Computed values

r2SCAN+rVV10 predicts that the reaction Si-Si + H2O → Si-OH + H-Si of one molecule with one Si-Si bond in a-SiC:H with 42 at.% H (modeled as Si40C44H60) (at one 2.31 Å bond picked as typical, with the attacked Si bonded to 1 H, 2 C and 1 Si, and the leaving Si to 2 C and 2 Si at angles of 103°, 113° and 114° to the bond, with the molecule beside it, before it reacts) (remark: the glass is a bond-switching model) has a net atomic charge on the attacked Si (Bader) of 2.13 e, an AIM charge on the departing silicon atom of 1.51 e, a Bader charge q of the O from the incoming molecule of -1.25 e and a Bader charge on the transferred H atom of 0.61 e.
r2SCAN+rVV10 predicts that the reaction Si-O + H2S → Si-SH + H-O of one molecule with one Si-O bond in low-k organosilicate glass (SiCOH) with a 2:3 CH3:Si ratio (Si27C18O45H54 supercell) (before reaction, molecule adjacent to a single bond of length 1.63 Å selected for low TS energy, target Si bound to 4 O, departing O bound to 2 Si with a bond angle of 126°) (remark: the glass is a bond-switching model) has a net atomic charge on the attacked Si (Bader) of 3.26 e, an AIM charge on the departing oxygen atom of -1.64 e, a Bader charge q of the S from the incoming molecule of 0.07 e and a Bader charge on the transferred H atom of -0.02 e.
r2SCAN+rVV10 predicts that the reaction Si-O + HCl → Si-Cl + H-O of one molecule with one Si-O bond in Si32P4O74 model of phosphosilicate glass with one phosphorus atom per eight silicon atoms (after reaction at a typical 1.61 Å bond between the Si under attack (4 O neighbors) and the leaving O (2 Si neighbors, bond angle 158°)) (remark: the glass is a bond-switching model) has a net atomic charge on the attacked Si (Bader) of 3.20 e, an AIM charge on the departing oxygen atom of -1.47 e, a Bader charge q of the Cl from the incoming molecule of -0.75 e and a Bader charge on the transferred H atom of 0.67 e.
r2SCAN+rVV10 gives the reaction Si-C + H2O → Si-OH + H-C of one molecule with one Si-C bond in organosilicate glass (SiCOH) with 25% of its bridges as Si-CH2-Si (Si32C16O48H32 model) (TS at a single typical site (before reaction: bond length 1.86 Å, Si under attack with 3 O and 1 C neighbors, departing C with 2 H and 2 Si at 106°, 109° and 117° to the bond)) (remark: the glass is a bond-switching model) a net atomic charge on the attacked Si (Bader) of 3.20 e, an AIM charge on the departing carbon atom of -1.32 e, a Bader charge q of the O from the incoming molecule of -1.34 e and a Bader charge on the transferred H atom of 0.45 e.
r2SCAN+rVV10 gives the reaction Si-F + HBr → Si-Br + HF of one molecule with one Si-F bond in fluorosilicate glass (SiOF) with 7% F (modelled as Si36F8O68) (at one 1.58 Å bond picked for a low product, with the attacked Si bonded to 1 F and 3 O, and the leaving F to 1 Si, at the transition state) (remark: the glass is a bond-switching model) a net atomic charge on the attacked Si (Bader) of 3.18 e, an AIM charge on the departing fluorine atom of -0.80 e, a Bader charge q of the Br from the incoming molecule of -0.43 e and a Bader charge on the transferred H atom of 0.48 e.
r2SCAN+rVV10 gives the reaction Si-N + HF → Si-F + H-N of one molecule with one Si-N bond in hydrogenated amorphous silicon nitride (SiN:H) with 20% H (modelled as Si44N62H26) (at one 1.76 Å bond picked as typical, with the attacked Si bonded to 4 N, and the leaving N to 3 Si at angles of 120° and 122° to the bond, at the transition state) (remark: the glass is a bond-switching model; the highest of 2 saddles; the attacked bond doesn't fully break; a higher saddle may lie on the way) a net atomic charge on the attacked Si (Bader) of 3.07 e, an AIM charge on the departing nitrogen atom of -2.06 e, a Bader charge q of the F from the incoming molecule of -0.84 e and a Bader charge on the transferred H atom of 0.52 e.
r2SCAN+rVV10 predicts that the reaction Si-O + H2O → Si-OH + H-O of one molecule with one Si-O bond in vitreous Al2SiO5 (at one 1.61 Å bond picked for a low transition state, with the attacked Si bonded to 4 O, and the leaving O to 1 Si and 1 Al at an angle of 122° to the bond, at the transition state) (remark: a learned potential made the glass; other bonds change too; the attacked bond doesn't fully break) has a net atomic charge on the attacked Si (Bader) of 3.24 e, an AIM charge on the departing oxygen atom of -1.56 e, a Bader charge q of the O from the incoming molecule of -1.41 e and a Bader charge on the transferred H atom of 0.65 e.
r2SCAN+rVV10 predicts that the reaction Si-C + HF → Si-F + H-C of one molecule with one Si-C bond in hydrogenated a-SiCN containing 21 atom % H (Si46N32C26H28 supercell) (at one 1.88 Å bond picked as typical, with the attacked Si bonded to 4 C, and the leaving C to 1 H and 3 Si at angles of 92°, 113° and 137° to the bond, with the molecule beside it, before it reacts) (remark: the glass is a bond-switching model) has a net atomic charge on the attacked Si (Bader) of 2.68 e, an AIM charge on the departing carbon atom of -2.18 e, a Bader charge q of the F from the incoming molecule of -0.79 e and a Bader charge on the transferred H atom of 0.72 e.
r2SCAN+rVV10 gives the reaction Si-OH + H2 → Si-H + H2O of one molecule with one Si-OH bond in amorphous SiO2 (OH/Si = 1/6, modeled as Si36O75H6) (at one 1.61 Å bond picked as typical, with the attacked Si bonded to 4 O, and the leaving O to 1 H and 1 Si at an angle of 127° to the bond, at the transition state) (remark: the glass is a bond-switching model) a net atomic charge on the attacked Si (Bader) of 3.21 e, an AIM charge on the departing oxygen atom of -1.41 e, a Bader charge of the molecule's attacking hydrogen of -0.60 e and a Bader charge on the transferred H atom of 0.56 e.
r2SCAN+rVV10 predicts that the reaction Si-O + HBr → Si-Br + H-O of one molecule with one Si-O bond in vitreous SiO2 (at one 1.62 Å bond picked for a low product, with the attacked Si bonded to 4 O, and the leaving O to 2 Si at an angle of 143° to the bond, in the product) (remark: a learned potential made the glass) has a net atomic charge on the attacked Si (Bader) of 3.14 e, an AIM charge on the departing oxygen atom of -1.49 e, a Bader charge q of the Br from the incoming molecule of -0.68 e and a Bader charge on the transferred H atom of 0.68 e.
r2SCAN+rVV10 gives the reaction Si-C + HF → Si-F + H-C of one molecule with one Si-C bond in amorphous SiBCN containing 8 atomic percent hydrogen (modeled as Si28B24N54C8H10) (at one 2.01 Å bond picked as typical, with the attacked Si bonded to 2 N and 2 C, and the leaving C to 4 Si at angles of 91°, 115° and 117° to the bond, before the molecule comes) (remark: the glass is a bond-switching model) a net atomic charge on the attacked Si (Bader) of 2.88 e and an AIM charge on the departing carbon atom of -2.67 e.
r2SCAN+rVV10 predicts that the reaction Si-C + NH3 → Si-NH2 + H-C of one molecule with one Si-C bond in hydrogenated a-SiCN containing 39 atom % H (Si36N22C28H54 supercell) (pre-reactive complex, one typical scissile bond (1.85 Å), attack at Si bearing 1 N and 3 C, leaving-group C attached to 1 H and 3 Si at 104°, 111° and 116° to the scissile bond) (remark: the glass is a bond-switching model) has a net atomic charge on the attacked Si (Bader) of 2.87 e, an AIM charge on the departing carbon atom of -2.12 e, a Bader charge q of the N from the incoming molecule of -1.19 e and a Bader charge on the transferred H atom of 0.40 e.
r2SCAN+rVV10 gives the reaction Si-CH3 + NH3 → Si-NH2 + CH4 of one molecule with one Si-CH3 bond in organosilicate glass (SiCOH) with one methyl group to three Si (modelled as Si30C10O55H30) (at one 1.83 Å bond picked as typical, with the attacked Si bonded to 3 O and 1 C, and the leaving C to 3 H and 1 Si at angles of 110°, 111° and 111° to the bond, with the molecule beside it, before it reacts) (remark: the glass is a bond-switching model) a net atomic charge on the attacked Si (Bader) of 3.15 e, an AIM charge on the departing carbon atom of -0.81 e, a Bader charge q of the N from the incoming molecule of -1.19 e and a Bader charge on the transferred H atom of 0.39 e.
r2SCAN+rVV10 predicts that the reaction Si-O + HF → Si-F + H-O of one molecule with one Si-O bond in amorphous SiOCN with 11% H (modelled as Si40O40N18C10H14) (at one 1.62 Å bond picked as typical, with the attacked Si bonded to 3 O and 1 N, and the leaving O to 2 Si at an angle of 120° to the bond, with the molecule beside it, before it reacts) (remark: the glass is a bond-switching model) has a net atomic charge on the attacked Si (Bader) of 3.21 e, an AIM charge on the departing oxygen atom of -1.64 e, a Bader charge q of the F from the incoming molecule of -0.79 e and a Bader charge on the transferred H atom of 0.76 e.
r2SCAN+rVV10 gives the reaction Si-O + H2O → Si-OH + H-O of one molecule with one Si-O bond in amorphous silicon oxycarbide with 9% C and no H (modelled as Si42C10O64) (at one 1.63 Å bond picked as typical, with the attacked Si bonded to 4 O, and the leaving O to 2 Si at an angle of 134° to the bond, at the transition state) (remark: the glass is a bond-switching model; the attacked bond doesn't fully break) a net atomic charge on the attacked Si (Bader) of 3.25 e, an AIM charge on the departing oxygen atom of -1.55 e, a Bader charge q of the O from the incoming molecule of -1.38 e and a Bader charge on the transferred H atom of 0.65 e.
r2SCAN+rVV10 gives the reaction Si-CH3 + HCl → Si-Cl + CH4 of one molecule with one Si-CH3 bond in Si22C22O33H66 supercell representing low-k OSG (SiCOH) with one terminal methyl per Si (one representative 1.84 Å Si–C bond, first shell of attacked Si: 3 O + 1 C, of leaving C: 3 H + 1 Si at 109°, 112° and 112° from the bond, values for the reacted structure) (remark: the glass is a bond-switching model) a net atomic charge on the attacked Si (Bader) of 3.20 e and a Bader charge q of the Cl from the incoming molecule of -0.77 e.
r2SCAN+rVV10 predicts that the reaction Si-N + HF → Si-F + H-N of one molecule with one Si-N bond in vitreous Si2N2O (at one 1.75 Å bond picked as typical, with the attacked Si bonded to 1 O and 3 N, and the leaving N to 3 Si at angles of 87° and 134° to the bond, at the transition state) (remark: a learned potential made the glass; other bonds change too; the highest of 3 saddles) has a net atomic charge on the attacked Si (Bader) of 3.12 e, an AIM charge on the departing nitrogen atom of -2.16 e, a Bader charge q of the F from the incoming molecule of -0.80 e and a Bader charge on the transferred H atom of 0.61 e.
r2SCAN+rVV10 gives the reaction Si-Si + HF → Si-F + H-Si of one molecule with one Si-Si bond in silicon-rich hydrogenated amorphous silicon nitride (SiN:H) with 13% H (modelled as Si52N56H16) (at one 2.44 Å bond picked for a low product, with the attacked Si bonded to 3 N and 1 Si, and the leaving Si to 3 N and 1 Si at angles of 90°, 114° and 119° to the bond, in the product) (remark: the glass is a bond-switching model) a net atomic charge on the attacked Si (Bader) of 3.14 e, an AIM charge on the departing silicon atom of 2.98 e, a Bader charge q of the F from the incoming molecule of -0.88 e and a Bader charge on the transferred H atom of -0.68 e.
r2SCAN+rVV10 predicts that the reaction Si-N + H2O → Si-OH + H-N of one molecule with one Si-N bond in vitreous Hf2Si2O5N2 (at one 1.78 Å bond picked for a low transition state and for a low product, with the attacked Si bonded to 3 O and 1 N, and the leaving N to 3 Si at angles of 116° and 120° to the bond, with the molecule beside it, before it reacts) (remark: a learned potential made the glass) has a net atomic charge on the attacked Si (Bader) of 3.23 e, an AIM charge on the departing nitrogen atom of -2.28 e, a Bader charge q of the O from the incoming molecule of -1.41 e and a Bader charge on the transferred H atom of 0.66 e.
r2SCAN+rVV10 gives the reaction Si-Si + HF → Si-F + H-Si of one molecule with one Si-Si bond in Si44O66 model of amorphous SiOₓ with x = 1.5 (at one 2.42 Å bond picked for a low transition state, with the attacked Si bonded to 2 O and 2 Si, and the leaving Si to 2 O and 2 Si at angles of 101°, 105° and 125° to the bond, before the molecule comes) (remark: the glass is a bond-switching model) a net atomic charge on the attacked Si (Bader) of 1.68 e and an AIM charge on the departing silicon atom of 1.64 e.
r2SCAN+rVV10 predicts that the reaction Si-N + HF → Si-F + H-N of one molecule with one Si-N bond in vitreous Si3N4 (reaction product for a single bond of length 1.78 Å selected for low TS energy, target Si bound to 4 N, departing N bound to 3 Si at 116° and 125° from the bond) (remark: a learned potential made the glass; the attacked bond doesn't fully break) has a net atomic charge on the attacked Si (Bader) of 3.11 e, an AIM charge on the departing nitrogen atom of -1.98 e, a Bader charge q of the F from the incoming molecule of -0.88 e and a Bader charge on the transferred H atom of 0.44 e.